crystal & space group & method & remark & result \\
\hline
AlRuVO5 & P21/c & r²SCAN+U & - & largest atomic magnetic moment 1.50 μB; volume magnetization μ$_{0M}$ 0.23 T; E(lowest non-FM order) − E(FM) -9 meV per magnetic atom \\
La2FeTe4 & P21/m & r²SCAN+rVV10 & the magnetic order is undecided & largest atomic magnetic moment 2.87 μB; volume magnetization μ$_{0M}$ 0.17 T; spin polarization ratio at the Fermi energy (absolute value) 18 %; E(lowest non-FM order) − E(FM) 0.0 meV per magnetic atom \\
Fe$_5$Pd & P4/nmm & r²SCAN & - & largest atomic magnetic moment 3.14 μB; volume magnetization μ$_{0M}$ 2.19 T; spin polarization ratio at the Fermi energy (absolute value) 64 %; E(lowest non-FM order) − E(FM) 39 meV per magnetic atom \\
PdCrSe3 & P21/m & r²SCAN+rVV10 & the magnetic order is undecided & largest atomic magnetic moment 3.26 μB; volume magnetization μ$_{0M}$ 0.37 T; spin polarization ratio at the Fermi energy (absolute value) 30 %; E(lowest non-FM order) − E(FM) 0.0 meV per magnetic atom \\